rhombohedral Ba3CaMg2B3O9F3 (R3) by SevenNet-0 (machine-learned potential) → atomic volume 15 Å³ per atom
tetragonal CdZnO2 (P4/mmm) by AM05 → atomic volume 12 Å³ per atom
monoclinic Mg6SnZnSe8 (C2/m) by MACE-MPA-0 (machine-learned potential) → atomic volume 22 Å³ per atom
monoclinic MnFeGe2 (P21) by PET-OMat-S (machine-learned potential) → atomic volume 13 Å³ per atom
Cd5STe4 (R3m) by LDA → atomic volume 31 Å³ per atom
gamma′-Fe4C (Pm-3m), +0.8% uniaxial strain along [110] by PET-OMat-S (machine-learned potential) → atomic volume 11 Å³ per atom
cubic LuN2 (Fm-3m) by PET-OMAD-S (machine-learned potential) → atomic volume 12 Å³ per atom
orthorhombic MoAsI (Pnma), at p = 6 GPa by PBE+D3(BJ) → atomic volume 20 Å³ per atom
Sn2GeSeTe2 (P-3m1), -0.8% biaxial strain in the (0001) plane by PET-OMAD-S (machine-learned potential) → atomic volume 27 Å³ per atom
rhombohedral GaAlSb2 (R3m) by PBEsol → atomic volume 29 Å³ per atom
AsTaO4 (Cmmm) by MACE-MPA-0+D3(BJ) (machine-learned potential) → atomic volume 12 Å³ per atom
orthorhombic TiTaVN3 (Imm2) by PET-OMat-S (machine-learned potential) → atomic volume 10 Å³ per atom
tetragonal Ba4Hf3ZrO10S2 (P4mm), biaxial ε∥ = +1%, (001) plane by MACE-MPA-0 (machine-learned potential) → atomic volume 17 Å³ per atom
tetragonal Nb2TaRu3 (P4/mmm) by PET-OMAD-S (machine-learned potential) → atomic volume 15 Å³ per atom
Ca3Hf3Ge2C2 (P-4m2) by r²SCAN → atomic volume 20 Å³ per atom
rhombohedral Y2ScInN4 (R3m) by MACE-MPA-0 (machine-learned potential) → atomic volume 14 Å³ per atom